Computed values

formula; symmetry; case; functional; remark; result
ordered Hf₀.₅Zr₀.₅O₂; Pc; Sr_Hf-Y_Hf associate, an ordered alloy, in its lowest form at each charge; DFT-HSE06; not checked against measurements; "ΔE_form at ε_vol = -1.5% (hydrostatic), q = -1, EF at VBM 420 meV; ΔE_form at ε_vol = +1.5% (hydrostatic), q = -1, EF at VBM -406 meV; formation energy at -2% (001) biaxial strain relative to the unstrained crystal, charge state -1, Fermi level at the valence band maximum 608 meV; formation energy at +2% (001) biaxial strain relative to the unstrained crystal, charge state -1, Fermi level at the valence band maximum -589 meV; ΔE^f (q = -1, EF = Ev, σ ∥ [100], ε = -1%) 102 meV; ΔE^f (q = -1, EF = Ev, σ ∥ [100], ε = +1%) -103 meV"
InGaZnO₄ quenched into the amorphous state at 3 K ps⁻¹; -; "In atom (bonded to 6 O; 3.57 Å from the defect) at an O vacancy (charge +2; the missing O was bonded to 2 Ga and 2 Zn; nearest metals Ga at 2.1 Å, Zn at 2.2 Å, Zn at 2.3 Å, Ga at 2.4 Å and In at 3.4 Å)"; DFT-r2SCAN; "not checked against measurements; a learned potential made the glass; without the cell's charged background, about 0.2 eV higher per unit of positive charge; with the core hole its sign may differ"; "initial-state chemical shift of the In 1s binding energy from its mean in the defect-free film 0.41 eV; initial-state indium 1s core-electron binding energy minus that of the same atom without the defect 0.17 eV"
trinickel silicide; Pm-3m; Crᵢ defect; optB86b-vdW on r2SCAN geometries; "not checked against measurements; it pushes an atom of Ni off its site"; E_sol(Cr) vs. bulk Cr 4.10 eV
the reaction NH3* → NH2* + H* on Ru(10-15) precovered with 0.6 cymene per nm²; -; 1.69 nm² cell, cymene: p-cymene; harmonic transition-state theory on optB88-vdW//rev-vdW-DF2; "the same calculation in rev-vdW-DF2 missed its lab check on clean surfaces' barriers; the barrier may be too high, as the path starts above the reactants' lowest state; the search may have missed a lower arrangement of the layer; any barrier to entering the layer is left out"; log10 of the reactive uptake coefficient at 300 °C, excluding site blocking by the layer -0.1
bare GaAs(110); -; "etch step *Ga + *AsH2 + HCl(g) → *Ga-Cl + AsH3(g) (HCl turning AsH2 into AsH3; once the site has reacted with 2 HCl), 1.35 nm² cell"; RPBE//r2SCAN+rVV10; not checked against measurements; "initial-state adsorption energy Ead (negative for binding) -0.03 eV; ΔE (separated reactants → separated products) 0.01 eV; ΔEr for the most favorable site identified (isolated reactants → isolated products) -0.79 eV; adsorbed product complex energy with respect to the isolated reactants 0.26 eV"
V_Si near the Al₂O₃/Si(001) interface; -; 4.6 Å into the Si from interface 2, the lower (001) face of Si against Al2O3, at a site bonded to 4 Si; TASK; "one site in one model; a nearby site is lower; a lower state of another sort isn't counted; the same calculation in HSE06 missed its lab check"; 0/-1 trap level above the silicon valence band edge 0.78 eV
amorphous Ga-Zn oxide (Ga:Zn = 5:1); -; "Ga atom (bonded to 4 O; 3.05 Å from the defect) at an O vacancy with two H 2.7 and 4.2 Å away (charge +2; as one H on metal and a hydroxyl; the missing O was bonded to 3 Ga; the metals nearest to the vacant site are Ga at 2.0 Å, Ga at 2.1 Å, Ga at 2.4 Å, Ga at 2.8 Å and Ga at 3.4 Å)"; LAK on r2SCAN geometries; "such values missed their lab check; a learned potential made the glass; the sign means little, as η is near 1"; nuclear quadrupole coupling constant C_Q of ⁷¹Ga -22.3 MHz
Ir(111) (clean surface); -; "N atom (bonded to 2 C and Si; one of 2 alike) of intact adsorbed SiH2(NEt2)2, coverage 0.63 per nm²"; r2SCAN ΔSCF on r2SCAN+rVV10 geometries; "not checked against measurements; at best metastable, as a reacted form is lower"; "core-level N 1s binding-energy shift (relative to N bonded to 2 C and Si in gaseous SiH2(NEt2)2, after adding the adsorbate-free surface's work function) 0.00 eV; initial-state part of the N 1s shift (relative to N bonded to 2 C and Si in gaseous SiH2(NEt2)2, after adding the adsorbate-free surface's work function) 2.00 eV; final-state (screening) part of the N 1s shift (relative to N bonded to 2 C and Si in gaseous SiH2(NEt2)2, after adding the adsorbate-free surface's work function) -2.00 eV"
a-In-Zn-O (cation ratio In:Zn = 1:1); -; "O atom (bonded to 2 In and 2 Zn; 2.96 Å from the defect) at an O vacancy with one H 2.3 Å away (charge -1; as H on metal; the missing O was bonded to 1 In and 3 Zn; the metals nearest to the vacant site are In at 1.9 Å, Zn at 2.0 Å, Zn at 2.2 Å, Zn at 2.2 Å and In at 3.0 Å)"; DFT-r2SCAN; "not checked against measurements; a learned potential made the glass; it may ionize in a larger cell; metals trap two of the electrons, and in HSE06 such forms are almost never as stable as charge +1; without the cell's charged background, about 0.2 eV higher per unit of positive charge; with the core hole its sign may differ"; "initial-state chemical shift of the O 1s binding energy from its mean in the defect-free film 0.09 eV; initial-state oxygen 1s core-electron binding energy minus that of the same atom without the defect 0.08 eV"
Al(acac)(CH₃) adsorbed on NiAl(100) with Al termination; -; acac: acetylacetonate; rev-vdW-DF2; this method missed its lab check; E_form using solid Al and CH₄, H₂O and H₂ gases as references 1.12 eV
aniline adsorbed on α-quartz SiO2(0001) with 9.7 F per nm²; -; coverage 0.70 per nm², intact; r2SCAN+rVV10; not checked against measurements; adsorption energy, negative when adsorption is favourable -0.60 eV
gas-phase dissociative ionization e⁻ + W(CO)5(NMe3) → W(CO)5⁺ + NMe3 + 2 e⁻; -; -; PBE0-D3(BJ)//ωB97X-D3(BJ); not checked against measurements; thermochemical threshold at 0 K 9.88 eV